transition-state theory on HSE06-D3(BJ)//r2SCAN+rVV10 predicts that the reaction Ru(tmm)(CO)3 → Ru(tmm)(CO)2* + CO (Ru(tmm)(CO)3 = tricarbonyl(trimethylenemethane)ruthenium) at a full inhibitor layer of HCOOH (bound by HCOOH + OH* → CHO2* + H2O; 1.4 per nm²), less one molecule per cell, on methylated amorphous SiO2 (a model of SiOCH), with 2.8 Si-CH3 and 1.4 OH per nm² (1.45 nm² cell, gas at 10 Pa) (remark: not checked against measurements; an unconfirmed saddle; one patch of a glass that a learned potential made; the slab may have a lower form; with estimated vibrations) has a log10 of the net rate per site in s⁻¹, ignoring competing reactions (150 °C) of -15.9, a log10 of the net rate per site in s⁻¹, ignoring competing reactions (250 °C) of -13.0 and a log10 of the net rate per site in s⁻¹, ignoring competing reactions (350 °C) of -10.9.

transition-state theory on r2SCAN+rVV10 gives the reaction [C4H6O2]H* + RuO4 → [C4H6O2]ORuO2(OH)* at a full inhibitor layer of butanoic acid (bound by nPrCOOH + NH2* → C4H7O2* + NH3; 4.3 per nm²), less one molecule per cell, on amorphous Si3N4 with surface densities of 4.3 NH2 and 4.3 NH per nm² (1.16 nm² cell, gas at 10 Pa) (remark: not checked against measurements; its edge-sharing tetrahedra may be unusually reactive; one patch of a glass that a learned potential made; the slab has a lower form; with estimated vibrations) a log10 of the net rate per site in s⁻¹, ignoring competing reactions (150 °C) of -6.0, a log10 of the net rate per site in s⁻¹, ignoring competing reactions (250 °C) of -4.7 and a log10 of the net rate per site in s⁻¹, ignoring competing reactions (350 °C) of -4.0.